First-principles data

DFT (r2SCAN) run on PbS in P21/m finished: density ρ = 4.21 g/cm^3, formation energy ΔEcp relative to the most competing phases = 106 meV atom⁻¹, cohesive energy of the solid = 3.45 eV per atom; vs measured: PbS (Fm-3m): cohesive energy 570 kJ/mol (heats of formation); PbS (phase not stated): density 7500 kg/m³ (cubic)